Calculated properties

Within r²SCAN, Ba5Sr3 [Pmm2] is found to have a single-crystal elastic constant C11 of 19.9 GPa, a single-crystal elastic constant C12 of 2.5 GPa, a single-crystal elastic constant C13 of 9.0 GPa, a single-crystal elastic constant C22 of 20.8 GPa, a single-crystal elastic constant C23 of 2.2 GPa and a single-crystal elastic constant C33 of 20.4 GPa.